First-principles data

Zr3In (space group P6_3/mmc), (10-10) surface, t_film = 10.8 Å; DFT-LDA (remark: doubtful: it includes the strain energy of another functional's geometry); surface energy σ 1.90 J/m2
W2IrPt (space group P4/mmm), (110) surface, t_film = 5.8 Å; HSE12s (remark: doubtful: it includes the strain energy of another functional's geometry); surface energy σ 3.60 J/m2
Ti2PdCu2 (space group P4/nmm), (110) surface, t_film = 9.0 Å; PET-MAD-S 1.6 (machine-learned potential); surface energy σ 1.87 J/m2
Ca2Ni (space group Pnma), (010) surface, t_film = 3.9 Å; HSE12s (remark: doubtful: it includes the strain energy of another functional's geometry); surface energy σ 0.67 J/m2
WMo2Si6 (space group Fmmm), (010) surface, t_film = 7.8 Å; PET-MAD-S 1.6 (machine-learned potential); surface energy σ 2.10 J/m2
Rb2MgClBr3 (space group Immm), (100) surface, t_film = 10.0 Å; hybrid DFT (HSE06); surface energy σ 0.16 J/m2
Ta3Cr (space group P4/mmm), (110) surface, t_film = 6.7 Å; HISS+SOC (remark: doubtful: it includes the strain energy of another functional's geometry); surface energy σ 3.13 J/m2
Hf2FeIn (space group P4/mmm), (110) surface, t_film = 10.7 Å; MACE-MPA-0 (machine-learned potential); surface energy σ 1.38 J/m2
LiYCu2P2 (space group P-3m1), (10-10) surface, 10.2 Å film; r2SCAN+rVV10; surface energy σ 1.82 J/m2
clinopyroxene NaScGe2O6, (001) surface, t_film = 10.7 Å; MACE-MPA-0 (machine-learned potential); surface energy σ 1.10 J/m2
Y4CoAg (space group C2/c), (010) surface, t_film = 12.1 Å; DFT (PBEsol); surface energy σ 0.89 J/m2
Hf8Sn (space group I4/mmm), (101) surface, 7.8 Å film; DFT (r2SCAN); surface energy σ 2.08 J/m2